Calculated properties

Formula	Symmetry	System	Method	Theoretical band-gap energy [eV]
AlAu5Pd6	Immm	-	HSE06	0.00
RaCd2P2	I4/mmm	(100) surface, 8.5 Å film	r²SCAN	0.28
As2Cu2Y	P-3m1	(11-20) surface plane, film thickness 8.1 Å	r²SCAN+SOC	0.00
ordered Sc2S2.5Se0.5	C2/m	(010) surface plane, film thickness 7.4 Å	N12-SX	2.47
Ca2Cu4GeAs3	P-4m2	-	BEEF-vdW	0.00
ordered Cs0.2Rb0.8Br	I4/mmm	-	HISS+SOC	5.67
C4MoTi3	R-3m	(11-20) surface plane, film thickness 4.6 Å	PBEsol	0.00
N2ScTi2	Immm	(010) surface plane, film thickness 4.1 Å	HSE06	0.00